Simulation summary

Calculations on tetragonal LaAl$_{6}$ (P4/nbm, tetragonal) with r2SCAN yield an average atomic basin volume of lanthanum from Bader analysis of 23.3 Å3 and an average atomic basin volume of aluminum from Bader analysis of 20.1 Å3.